Task: estimate the r2SCAN meta-GGA result for SrCuSeF (space group P4/nmm).
Answer: modulus of rigidity (Hill average) 20.60 GPa, Young's modulus (Voigt–Reuss–Hill average) 56.14 GPa, elastic tensor component C11 133.1 GPa, elastic tensor component C12 31.71 GPa and elastic tensor component C13 50.72 GPa

Task: estimate the GFN1-xTB (tight binding) result for Al4NPAs2 (space group P-42m).
Answer: modulus of rigidity (Hill average) 29.07 GPa, Young's modulus (Voigt–Reuss–Hill average) 76.92 GPa, elastic tensor component C11 103.1 GPa, elastic tensor component C12 59.02 GPa, elastic tensor component C13 56.80 GPa and elastic tensor component C33 100.7 GPa

Q: What does MACE-MPA-0 (machine-learned potential) give for Sc2ZrAlC (space group P4/mmm)?
A: The modulus of rigidity (Hill average) is 81.41 GPa, the Young's modulus (Voigt–Reuss–Hill average) is 194.2 GPa, the elastic tensor component C11 is 198.6 GPa, the elastic tensor component C12 is 52.62 GPa, the elastic tensor component C13 is 55.04 GPa and the elastic tensor component C33 is 225.8 GPa.

Task: estimate the PET-OMAD-S (machine-learned potential) result for the Ta-W-Mo compound TaW2Mo (space group Pm).
Answer: modulus of rigidity (Hill average) 93.80 GPa, Young's modulus (Voigt–Reuss–Hill average) 250.9 GPa, Poisson's ratio from the Hill-averaged bulk and shear moduli 0.338, longitudinal sound velocity v_l (polycrystalline) 4.785 km/s, polycrystalline shear wave velocity 2.370 km/s and Debye temperature from elastic constants 314.1 K

Task: estimate the PET-OMat-S+D3(BJ) (machine-learned potential) result for barium lithium silver antimonide (Ba4Li3AgSb4) (space group Imm2).
Answer: modulus of rigidity (Hill average) 24.56 GPa, Young's modulus (Voigt–Reuss–Hill average) 59.40 GPa, Poisson's ratio from the Hill-averaged bulk and shear moduli 0.209, longitudinal sound velocity v_l (polycrystalline) 3.567 km/s, polycrystalline shear wave velocity 2.163 km/s and Debye temperature from elastic constants 227.3 K

Task: estimate the PET-OMat-S (machine-learned potential) result for the Ba-Rh-Zn-Cd compound Ba3Rh6ZnCd2 (space group C2/m).
Answer: modulus of rigidity (Hill average) 20.63 GPa, Young's modulus (Voigt–Reuss–Hill average) 55.40 GPa, Γ-point frequency of the computational cell's topmost phonon branch 210.8 cm⁻¹, formation energy referenced to the R-3m phases of BaRh2Zn and BaRh2Cd 6.116 meV atom⁻¹, Poisson's ratio from the Hill-averaged bulk and shear moduli 0.342 and longitudinal sound velocity v_l (polycrystalline) 3.493 km/s

Task: estimate the SevenNet-l3i5 (machine-learned potential) result for scandium tantalate (space group C2/m).
Answer: modulus of rigidity (Hill average) 51.44 GPa, Young's modulus (Voigt–Reuss–Hill average) 139.6 GPa, Poisson's ratio from the Hill-averaged bulk and shear moduli 0.357, longitudinal sound velocity v_l (polycrystalline) 6.360 km/s, polycrystalline shear wave velocity 2.999 km/s and Debye temperature from elastic constants 416.7 K

Task: estimate the DFT (PBEsol) result for CsLiAgCl2I (space group P21).
Answer: modulus of rigidity (Hill average) 3.34 GPa, Young's modulus (Voigt–Reuss–Hill average) 8.91 GPa, Γ-point frequency of the computational cell's topmost phonon branch 408.2 cm⁻¹, formation energy referenced to the P21/m phases of CsLi2Cl2I and CsAg2Cl2I 5.355 meV atom⁻¹, Poisson's ratio from the Hill-averaged bulk and shear moduli 0.332 and longitudinal sound velocity v_l (polycrystalline) 1.840 km/s